formula; system; functional; remark; molecular adsorption energy (negative if bound) [eV]
a-Al2O3 with a surface OH coverage of 7.2 per nm²; "tricarbonyl(cycloheptatriene)molybdenum adsorbed on a full inhibitor layer of ethanol (bound by EtOH + OH* → C2H5O* + H2O; 5.4 per nm²), less one molecule per cell,, 1.11 nm² cell"; r²SCAN+rVV10; "not checked against measurements; one patch of a glass that a learned potential made; the slab has a lower form"; -0.96
a-SiO2 with a surface OH coverage of 4.1 per nm²; "MoO2Cl2 adsorbed on a full inhibitor layer of pinacolborane (bound by HBpin + H* → BC6H12O2* + H2; 2.8 per nm²), less one molecule per cell,, 1.45 nm² cell"; optB88-vdW//r²SCAN+rVV10; "not checked against measurements; one patch of a glass that a learned potential made; the slab has a lower form"; -0.78
amorphous HfO2 with 6.7 OH per nm²; "tricarbonyl(trimethylenemethane)ruthenium adsorbed on a full inhibitor layer of acetylacetone (enol) (bound by Hacac + OH* → C5H7O2* + H2O; 3.3 per nm²), 1.19 nm² cell"; optB88-vdW//r²SCAN+rVV10; "not checked against measurements; one patch of a glass that a learned potential made"; -0.72
clean (110) facet of W; "tetrakis(dimethylamido)hafnium adsorbed on a full inhibitor layer of trimethoxy(propyl)silane (bound by Si(nPr)(OMe)3 → SiC5H13O2* + CH2O* + ½ H2; 2.0 per nm²), 1.48 nm² cell"; rev-vdW-DF2//r²SCAN+rVV10; "not checked against measurements; the inhibitors move aside, over an unknown barrier"; -0.74